{"formula": "amorphous SiO2 with 4.1 OH per 100 Å² of surface", "case": "reaction O-H* + Ru(EtCp)(NC4H4) → O-Ru(EtCp)* + pyrrole (Ru(EtCp)(NC4H4) = (ethylcyclopentadienyl)(pyrrolyl)ruthenium) at a full inhibitor layer of acetic acid (bound by AcOH + OH* → C2H3O2* + H2O; 3.4 per nm²), less one molecule per cell,, supercell area 1.45 nm², p_gas = 10 Pa", "xc": "transition-state theory on rev-vdW-DF2//r²SCAN+rVV10", "remark": "not checked against measurements; one patch of a glass that a learned potential made; the slab has a lower form; with estimated vibrations", "Arrhenius activation energy of the reaction from the adsorbed state at 250 °C [eV]": 1.36, "log10 of the forward rate constant from the adsorbed state (s⁻¹) at 250 °C": -1.1, "decadic logarithm of the reverse reaction rate constant, k in s⁻¹, at 250 °C": 10.2, "log10 of the reactive sticking coefficient at 250 °C": -10.2}
{"formula": "amorphous Al2O3 with 7.2 OH per 100 Å² of surface", "case": "reaction C2H5S* + H2 → EtSH + H* at a full inhibitor layer of ethanethiol (bound by EtSH + OH* → C2H5S* + H2O; 4.5 per nm²), supercell area 1.11 nm², p_gas = 10 Pa", "xc": "transition-state theory on HSE06-D3(BJ)//r²SCAN+rVV10", "remark": "r2SCAN+rVV10 missed its lab check on layers' densities and losses; an approximate top, which may be no true saddle; one patch of a glass that a learned potential made; the slab has a lower form", "Arrhenius activation energy of the reaction from the adsorbed state at 250 °C [eV]": 1.45, "log10 of the forward rate constant from the adsorbed state (s⁻¹) at 250 °C": -4.0, "decadic logarithm of the reverse reaction rate constant, k in s⁻¹, at 250 °C": 4.3, "log10 of the reactive sticking coefficient at 250 °C": -17.0}
{"formula": "bare ruthenium(0001)", "case": "reaction Ru(EtCp)2 → C14H17Ru* + H* (by C-H scission; Ru(EtCp)2 = bis(ethylcyclopentadienyl)ruthenium) at a full inhibitor layer of 1,3-dimethylimidazol-2-ylidene (bound by IMe → C5H7N2* + ½ H2; 3.8 per nm²), supercell area 1.57 nm², p_gas = 10 Pa", "xc": "transition-state theory on optB88-vdW//r²SCAN+rVV10", "remark": "not checked against measurements; a higher saddle may lie on the way; with estimated vibrations", "Arrhenius activation energy of the reaction from the adsorbed state at 250 °C [eV]": 2.81, "log10 of the forward rate constant from the adsorbed state (s⁻¹) at 250 °C": -14.2, "decadic logarithm of the reverse reaction rate constant, k in s⁻¹, at 250 °C": 10.7, "log10 of the reactive sticking coefficient at 250 °C": -25.5}
{"formula": "amorphous Si3N4 with 4.3 NH2 and 4.3 NH per nm²", "case": "reaction N-H* + HfCp(NMe2)3 → N-Hf(C5H5)(NMe2)2* + HNMe2 (HfCp(NMe2)3 = (cyclopentadienyl)tris(dimethylamido)hafnium) at a full inhibitor layer of 2,2,6,6-tetramethyl-3,5-heptanedione (enol) (bound by Hthd + NH2* → C11H19O2* + NH3; 1.7 per nm²), less one molecule per cell,, 1.16 nm² cell, gas at 10 Pa", "xc": "transition-state theory on HSE06-D3(BJ)//r²SCAN+rVV10", "remark": "not checked against measurements; its edge-sharing tetrahedra may be unusually reactive; one patch of a glass that a learned potential made; the reference layer relaxed to a lower form; the slab has a lower form; with estimated vibrations", "Arrhenius activation energy of the reaction from the adsorbed state at 250 °C [eV]": 0.92, "log10 of the forward rate constant from the adsorbed state (s⁻¹) at 250 °C": 1.5, "decadic logarithm of the reverse reaction rate constant, k in s⁻¹, at 250 °C": 10.1, "log10 of the reactive sticking coefficient at 250 °C": -9.2}